With HSE06, we obtain for TiVGe [Pmm2] a density of states within about 0.2 eV of the Fermi energy of 0.467 states/eV per atom.
Calculations on HfMo3Se2Te6 [P3m1] with LDA yield a ΔH_f of -0.5 eV/atom.